When the (10-11) face of rhombohedral LuInO3 (R-3) (film thickness 9.2 Å) is calculated with r2SCAN meta-GGA, the surface energy per unit area is 1.9 J m⁻².
We ran DFT-LDA on the (010) face of orthorhombic NbSn2 (Fddd) (film thickness 5.0 Å) (remark: doubtful: it includes the strain energy of another functional's geometry) and found that its surface energy per unit area is 1.3 J m⁻².
We ran DFT-LDA on the (11-20) face of trigonal ordered MgS0.5Te0.5 (P3m1) (film thickness 8.6 Å) (remark: doubtful: it includes the strain energy of another functional's geometry) and found that its surface energy per unit area is 0.5 J m⁻².
We ran GGA-PBEsol on the (10-10) surface of Ag2F (P-3m1) (12.5 Å film) (remark: doubtful: it includes the strain energy of another functional's geometry) and found that its surface energy per unit area is 0.7 J m⁻².
We ran rigid-ion Morse (force field) on the (11-20) face of rhombohedral ScAlO3 (R-3) (film thickness 5.0 Å) and found that its surface energy per unit area is 2.1 J m⁻².
We ran r2SCAN meta-GGA on the (11-20) surface of B2NP (R3m) (5.8 Å film) and found that its surface energy per unit area is -0.1 J m⁻².
When the (11-20) surface of MgCdSTe (R3m) (8.6 Å film) is calculated with RPBE+D3 (remark: doubtful: it includes the strain energy of another functional's geometry), the surface energy per unit area is 0.4 J m⁻².
We ran PET-OMat-S (machine-learned potential) on the (001) face of tetragonal gamma-LiAlO2 (film thickness 6.3 Å) and found that its surface energy per unit area is 1.6 J m⁻².